Computed values

We ran GGA-PBEsol on a neutral Ge vacancy defect (site 4 of 4) in monoclinic Ge6TeSe5 (Cm) (36-atom supercell) and found that its mean radial displacement of the defect's first coordination shell (positive outward) is 0.038 Å and its maximum atomic displacement in the host lattice is 0.164 Å. We ran GGA-PBE on a neutral Si vacancy defect (site 9 of 11) in trigonal GeSi11 (P3m1) (36-atom supercell) and found that its mean radial displacement of the defect's first coordination shell (positive outward) is -0.236 Å and its maximum atomic displacement in the host lattice is 0.528 Å.